First-principles data

| crystal | case | functional | remark | Bader atomic charge q(Cu) in the electronic ground state [e] | Cu Bader charge (core-hole state, incl. hole charge) [e] | full span of initial-state Cu 2p3/2 XPS shifts within the set of like atoms (highest − lowest) [eV] |
|---|---|---|---|---|---|---|
| clean Cu(111) surface | surface Cu atom (bonded to 9 Cu, and to Zn of the adsorbate; level with the adsorbate-free surface's top heavy atom; one of 3 alike) beside reacted ZnMe2 (split into CH3Zn (on Cu) and CH3 (on Cu)), areal coverage of 1.14 per square nanometer | r2SCAN on r2SCAN+rVV10 geometries | other products may be lower | -0.08 | 0.41 | 0.05 |